Simulation summary

HSEsol predicts that a (110)-oriented surface of TiVO4 (No. 20) (9.2 Å thick film) (remark: doubtful: the cells may differ in a second way, such as a distortion that only some of them made, so their differences needn't come from the stated change) has a maximum site-projected spin moment of 1.528 μ_B.
SG4 gives Ta2NbMoSe8 (No. 187) (remark: doubtful: it includes the strain energy of another functional's geometry) a formation energy per atom of -0.81 eV atom⁻¹.
DFT (LDA) gives Cu10Sn3 (No. 176) a formation energy per atom of 0.00 eV atom⁻¹.
DFT (r2SCAN) predicts that Zr_Ti in Ti2Te (No. 139) (1/18 substitution) has a unit cell dimension a of 3.549 Å, a unit cell dimension c of 8.817 Å, a mean distance between the dopant and its 10 nearest neighbours of 2.949 Å and a volume change per atom of 1.457 %.
HSE12 gives Ge_As (site 1 of 2) in Zn2Sn2NAs3 (No. 5) (1/12 substitution) a theoretical largest gap near EF of 0.316 eV, a theoretical energy of the lowest unoccupied state relative to the highest occupied state of 0.316 eV, a net spin magnetization integrated over the cell of 1 μ_B and a maximum site-projected spin moment of 0.270 μ_B.
BEEF-vdW predicts that neutral H_i in Ta2NbMoB4 (No. 38) (simulation box of 24 atoms) has a reflectance at 589 nm of 52.44 %, a real part of the complex refractive index at 589 nm of 3.092, a 589 nm extinction coefficient of 3.043, a real part of the complex refractive index at 193 nm of 1.993 and a 193 nm extinction coefficient of 2.439.
hybrid DFT (HSE06) predicts that HfTi3Si4 (No. 26) has a density of states N(E) averaged over approximately EF ± 0.4 eV of 0.253 states/eV per atom.
DFT (r2SCAN) predicts that YSc5Ga2O2 (No. 38) has an average distance between Sc and its 2 nearest neighbours of 2.260 Å.
TM predicts that a (010)-oriented surface of Sc3Hf2ZrN6 (No. 12) (14.3 Å thick film) has an E_vac − EF of 2.87 eV.
DFT (PBEsol) predicts that Hf3Zr3O2 (No. 1) has a theoretical Eg of 0.00 eV.
r2SCAN+rVV10 predicts that W_Cr in Mo7Cr (No. 166) (1/4 substitution) has a substitution energy E_sub of -0.57 eV.
mBEEF predicts that a (001)-oriented surface of ScMnGe (No. 139) (13.4 Å thick film) has a net magnetic moment μ of 0.57 Bohr magnetons per atom.
DFT (r2SCAN) predicts that neutral V_Fe (site 1 of 6) in Fe14CoGe (No. 65) (simulation box of 32 atoms) has a density of states N(E) averaged over approximately EF ± 0.4 eV of 0.560 states/eV per atom, a spin polarization around the Fermi energy of -41.75 %, a net spin magnetization integrated over the cell of 75.04 μ_B and a maximum site-projected spin moment of 2.963 μ_B.
hybrid DFT (HSE06) predicts that BaSrNCl (No. 160) has a formation energy per atom of -1.44 eV atom⁻¹.
DFT (LDA) predicts that Ga2AlN2As (No. 44) (remark: doubtful: it includes the strain energy of another functional's geometry) has a formation energy per atom of -0.53 eV atom⁻¹.
hybrid DFT (HSE06) gives a (100)-oriented surface of BeAg2SnTe4 (No. 121) (9.1 Å thick film) a theoretical Eg of 0.99 eV.
rVV10 gives the (111) surface of ScRh3 (Pm-3m) (9.0 Å film) an E_vac − EF of 4.61 eV.
PET-OMat-S (machine-learned potential) gives neutral Sb_As in LaYAsSb (No. 160) (28-atom cell, μi = μi(pure element)) a formation energy of 0.73 eV.
MGGAC predicts that In3AlGaP2As3 (No. 6) has an electron effective mass of 0.15 m_e.
DFT (r2SCAN) gives neutral P_Al (site 2 of 3) in GaAl3PSb3 (No. 160) (simulation box of 32 atoms) an average outward movement of the atoms coordinating the defect site of 0.044 Å and a maximum host-atom displacement of 0.046 Å.
SCAN+rVV10 gives a (100)-oriented surface of Hf3AuGa3 (No. 12) (9.6 Å thick film) a density of states N(E) averaged over approximately EF ± 0.2 eV of 0.697 states/eV per atom.
r2SCAN+D3(BJ)-ATM gives a 2D form of V2Pt3S3Se7 (No. 8) (1L) a maximum site-projected spin moment of 1.250 μ_B.
rev-vdW-DF2 predicts that HfZr2Se3Te3 (No. 8) has a density of states N(E) averaged over approximately EF ± 0.4 eV of 0.264 states/eV per atom.
vdW-DF2 gives B_Ge in zinc orthogermanate (Zn2GeO4) (No. 141) (1/4 substitution) a maximum site-projected spin moment of 0.147 μ_B.
DFT (PBEsol) predicts that CsIrS2 (No. 194) has a formation energy per atom of -0.75 eV atom⁻¹.
SG4 predicts that RuIrCu (No. 129) has a density of states N(E) averaged over approximately EF ± 0.2 eV of 0.731 states/eV per atom.
hybrid DFT (HSE06) gives Cd_Bi in Pd9Al2Bi (No. 123) (1/4 substitution) a density of states N(E) averaged over approximately EF ± 0.4 eV of 0.319 states/eV per atom.
DFT (PBEsol) gives As_Sn in AuCu5Sn6 (No. 148) (1/12 substitution) a substitution energy E_sub of 0.35 eV.
rVV10 predicts that Mo2SeTe3 (No. 10) (remark: without LO-TO splitting) has an ω_max(Γ) of 288 1/cm.
DFT (r2SCAN) predicts that Cl substituting for F (site 1 of 2) in NaCoF3 (Cmcm) (1 in 18) (remark: doubtful: the cell isn't fully relaxed) has a net spin magnetization integrated over the cell of 18 μ_B and a maximum site-projected spin moment of 2.695 μ_B.
hybrid DFT (HSE06) predicts that the (100) surface of Ca2Al3 (Fdd2) (10.1 Å film) (remark: doubtful: it includes the strain energy of another functional's geometry) has an E_surf of 0.92 J/m².
DFT (PBEsol) predicts that the (100) surface of CuIn (I4/m) (9.4 Å film) has a density of states N(E) averaged over approximately EF ± 0.2 eV of 0.427 states/eV per atom.